- AgCu2Al (space group Pmm2): optB88-vdW mean density of states in a window of roughly ±0.2 eV centred on EF 0.268 states/eV per atom, average vF 10.91 10⁵ m/s
- BaMg4Ge2Si (space group P4/mmm): r²SCAN+SOC formation energy -0.4 eV per atom
- ReMoS3Te (space group P3m1), P = 3 GPa: rVV10 wavenumber of the lowest-lying optical phonon at the Brillouin zone centre (negative if imaginary) 31.04 cm-1
- RbCoSe2 (space group I-4m2): PET-OMat-S (machine-learned potential) B0 38 GPa
- KNaCd2Bi2 (space group P4mm): DFT-r2SCAN wavenumber of the lowest-lying optical phonon at the Brillouin zone centre (negative if imaginary) 25.06 cm-1
- YLi5F8 (space group I-4m2), fixed LaLi5F8 cell: DFT-r2SCAN (remark: without LO-TO splitting) highest phonon wavenumber at q = 0 (without LO–TO splitting) 504 cm-1
- Ba3SrGe2S8 (space group Pm): DFT-r2SCAN average high-frequency dielectric constant 4.556, directionally averaged long-wavelength refractive index 2.135
- KGeO6I (space group P312), under uniaxial strain of -1.2% in the [1-100] direction: MACE-MPA-0 (machine-learned potential) E_strain 0.954 meV atom⁻¹, uniaxial stress (tension positive) -1.630 GPa
- NbMoSeTe3 (space group P3m1): optB88-vdW (remark: doubtful: a missing or small moment may come from starting with too little spin, or none) net spin moment 0.0 Bohr magnetons per atom
- YPd6Ga (space group P4/mmm): DFT-HSE06 mean density of states in a window of roughly ±0.2 eV centred on EF 0.402 states/eV per atom
- Au3VTe4 (space group P-43m): PET-OMAD-S+D3(BJ) (machine-learned potential) G_VRH 11.06 GPa, Young's modulus (Voigt–Reuss–Hill average) 28.88 GPa, elastic constant C11 40.62 GPa, elastic constant C12 16.88 GPa, elastic constant C44 10.55 GPa, Poisson's ratio (Voigt–Reuss–Hill average) 0.306
- InAl3N3P (space group Amm2), fixed GaAl3N3P cell: DFT-HSE06 calculated energy gap 0.0 eV